Simulation summary

crystal; case; theory; remark; ¹⁷O quadrupolar coupling constant C_Q [MHz]
amorphous InGaZnO4 with a low mass density of 5.53 g cm⁻³; O atom (bonded to 1 In and 2 Ga at 1.84 to 2.17 Å), pristine structure from quench run 1; LAK on r2SCAN geometries; "such values missed their lab check; a learned potential made the glass"; 4.14